Compound & System & Theory & Remark & Minimum C-Ta distance between adsorbate C and surface Ta [Å] & Minimum C-O distance between adsorbate C and surface O [Å] & Largest adsorption-induced change in C-F bond length [Å] \\
\hline
CF2 on amorphous Ta2O5 with 4.7 OH/nm² & non-dissociative adsorption, θ = 0.79 nm⁻² & r²SCAN+rVV10 & one small patch, and a learned potential made the glass; the surface is metastable, as it has a lower form; at best metastable, as a reacted form is lower in r2SCAN+rVV10; a bond of the surface opens & 2.19 & 1.36 & 0.097 \\